A (11-21) slab of YCo3Ni2 intermetallic (P6/mmm) was studied in r2SCAN meta-GGA, where its work function φ equals 4.03 eV.
The (112) surface of Ca2Ag5 (Ibam) was studied in r2SCAN meta-GGA, where its work function φ equals 3.30 eV.
A (114) slab of TiCo4Ga3 intermetallic (I4/mmm) was studied in r2SCAN meta-GGA, where its work function φ equals 4.62 eV.
Within r2SCAN meta-GGA, a (105) slab of Th5Ge4Se (Immm) is found to have a work function φ of 3.43 eV.